Computed values

Ba2CuHgS4 (P4/mmm), neutral copper-site vacancy, 32-atom cell | r²SCAN | avg. 1NN radial relaxation around the defect (+ outward, − inward): 0.088 Å | maximum host-atom displacement Δr_max: 0.088 Å
FeB-type HfSi (Pnma), (010) surface, 5.7 Å film | PBE | specific surface energy: 1.81 J/m2
Ca2P (R-3m), substitutional oxygen impurity at the phosphorus site, under -1% of biaxial strain in the (0001) plane, 14.3% O | PBE | average DOS within approximately ±0.4 eV of the Fermi level: 0.490 states/eV per atom
CsCl-type LiAg (Pm-3m) | PBE | lattice parameter a: 3.176 Å | mass density: 5.949 g/cm^3 | mean NN distance: 2.751 Å | shortest interatomic contact: 2.751 Å; vs observed: a = 3.17 Å (β, cP2), density = 5.99 g/cm³ (CsCl type)
B2 CoAl (Pm-3m), (110) surface, 10.1 Å film | LDA (remark: doubtful: it includes the strain energy of another functional's geometry) | specific surface energy: 2.70 J/m2
Bi2InSbTe6 (Pm) | PBE+D3(BJ) | avg. interlayer spacing: 9.982 Å
O2PbSn (I-4m2), freestanding sheet, 2 layers | rVV10 | cleaving energy: 0.52 J/m2
PbCdTe2 (R-3m), (11-20) surface, 8.8 Å film | LDA | E_vac − E_VBM: 4.90 eV
(010)-oriented InN3Sc2 surface (Immm), 9.1 Å film | PBEsol | mean NN distance: 2.214 Å | vertical distance between the film's topmost and bottommost nuclei: 6.864 Å | shortest interatomic contact: 2.161 Å
Ag2Al2Cu (Immm) | revPBE+D3(BJ) | average DOS within approximately ±0.2 eV of the Fermi level: 0.296 states/eV per atom
As2SSe2 (Cm), freestanding sheet, 1 layer | HSE06@PBE | calculated bandgap: 1.56 eV; vs observed: bulk As2SSe2 (amorphous): optical gap = 1.62 eV (298 K, photon energy where absorption coefficient is about 8 cm-1, optical transmission)
Cs2Ni2PdSe4 (C2/m) | PBE | mean bond length at the Ni site for 4-fold coordination: 2.345 Å | mean bond length at the Pd site for 4-fold coordination: 2.496 Å
Cr3P (I-4) | PBEsol (remark: doubtful) | average DOS within approximately ±0.4 eV of the Fermi level: 0.991 states/eV per atom
Cd2S2SeZn (Cm) | revPBE | calculated bandgap: 1.28 eV
ScLiSn (F-43m), neutral Sn-on-Sc antisite, 24-atom cell | PBE | average DOS within approximately ±0.4 eV of the Fermi level: 0.291 states/eV per atom
(001)-oriented O4TiZr surface (P2_1), 15.4 Å film | vdW-DF-C09 | electron affinity (EA): 1.51 eV